Calculated properties

* the reaction RuCl2(CO)3* + Al* → RuCl(CO)3* + AlCl* on Ru(0001) precovered with 13.2 Al per nm², 1.59 nm² cell: rev-vdW-DF2 (remark: this method missed its lab check on clean surfaces' barriers; the surface itself rearranges; the search may have missed a lower arrangement of the layer; only an estimate, as no saddle converged; the clean surface's cell may differ in width) E_TS(covered) − E_TS(clean), both relative to the gas phase 1.19 eV